Simulation summary

alpha-GaN, Ca_Ga–Mn_Ga pair, charge +1, spin 1, about Cs symmetry, nucleus: Ga with 4 N at 1.92 to 2.03 Å, 3.2 Å from the atom with the most spin, mean of 2 alike by DD-PBE0 on HSE06 geometries → quadrupole coupling eQVzz/h of ⁶⁹Ga 25.7 MHz, net spin on the atom (in its Voronoi cell) 0.008 electrons